First-principles data

ScGeSi in F222 by DFT-PBE => lattice constant a 5.257 angstrom, b-axis length 5.258 angstrom, c-axis lattice parameter 16.31 angstrom, density ρ 4.293 g/cm3, mean nearest-neighbour distance 2.568 angstrom, average distance between Sc and its 12 nearest neighbours 3.069 angstrom
beta-vanadium(V) oxide, two-dimensional structure, thickness of 2 layers by rev-vdW-DF2 => electron effective mass 0.68 mₑ